First-principles data

Calculations on InGaPAs (space group P222_1, #17) with HSE yield a Debye temperature Θ_D from the average sound velocity of 326.4 K.
Calculations on AcHO2 (space group P2_1/m, #11) with GGA-PBEsol yield a Debye temperature Θ_D from the average sound velocity of 288.0 K.
With GGA-PBEsol, we obtain for Ba3Sr3Mg2 (space group Immm, #71) a Debye temperature Θ_D from the average sound velocity of 149.4 K.
With GGA-PBEsol, we obtain for AgBi2F8 (space group C2/m, #12) a Debye temperature Θ_D from the average sound velocity of 250.0 K.
With r²SCAN, we obtain for La2Pd2Zn (space group C2/m, #12) a Debye temperature Θ_D from the average sound velocity of 187.9 K.
With r²SCAN, we obtain for NaLiAg4Cl6 (space group Cmmm, #65) a Debye temperature Θ_D from the average sound velocity of 183.5 K.
With GGA-PBEsol, we obtain for MgNi5Te6 (space group P-31m, #162) a Debye temperature Θ_D from the average sound velocity of 244.8 K.
With PET-OMAD-S (machine-learned potential), we obtain for Ga3Al2BAs6 (space group Cm, #8) a Debye temperature Θ_D from the average sound velocity of 349.2 K.
Calculations on Ag7Au2 (space group C2/m, #12) with EAM (force field) yield a Debye temperature Θ_D from the average sound velocity of 207.1 K.
Calculations on Ba2Mg2ScBi4 (space group C2/m, #12) with GGA-PBEsol yield a Debye temperature Θ_D from the average sound velocity of 164.4 K.
With PET-MAD-S 1.6 (machine-learned potential), we obtain for Ta5Re6Si (space group Cmmm) a Debye temperature Θ_D from the average sound velocity of 331.4 K.
With MACE-MPA-0 (machine-learned potential), we obtain for MgAlInSnO6 (space group R3) a Debye temperature Θ_D from the average sound velocity of 564.2 K.
With r²SCAN, we obtain for FeAuSb4 (space group P2_1/c, #14) a Debye temperature Θ_D from the average sound velocity of 247.3 K.
Calculations on La3GaAl4O12 (space group Cm, #8) with MACE-MPA-0+D3(BJ) (machine-learned potential) yield a Debye temperature Θ_D from the average sound velocity of 458.3 K.
With GGA-PBEsol, we obtain for InGa2BAs4 (space group Cm, #8) a Debye temperature Θ_D from the average sound velocity of 329.8 K.
With GGA-PBEsol, we obtain for Cs2TiBr5I (space group I4mm) a Debye temperature Θ_D from the average sound velocity of 117.6 K.
Calculations on Ti2MoP2 (space group P4/mbm) with GGA-PBEsol yield a Debye temperature Θ_D from the average sound velocity of 589.4 K.
Calculations on Sr2CaPbSe4 (space group P2/m) with r²SCAN yield a Debye temperature Θ_D from the average sound velocity of 256.4 K.
With SevenNet-0 (machine-learned potential), we obtain for La3Al4Sn2 (space group C2/m, #12) a Debye temperature Θ_D from the average sound velocity of 216.6 K.
Calculations on Ga4Si2SeS (space group I-4) with r²SCAN yield a Debye temperature Θ_D from the average sound velocity of 362.2 K.
With GGA-PBEsol, we obtain for Rb2LiAs (space group Cmcm) a Debye temperature Θ_D from the average sound velocity of 160.3 K.
Calculations on Pt3ZnPb2 (space group Cmcm) with SevenNet-l3i5 (machine-learned potential) (remark: doubtful: it relaxed to a cell whose proportions differ from the given one's by over 8%) yield a Debye temperature Θ_D from the average sound velocity of 161.9 K.
Calculations on Cr12Ga2Sn (space group I4/m) with MACE-MPA-0 (machine-learned potential) yield a Debye temperature Θ_D from the average sound velocity of 499.2 K.
Calculations on SrCuNiF6 (space group C2, #5) with GGA-PBEsol yield a Debye temperature Θ_D from the average sound velocity of 325.1 K.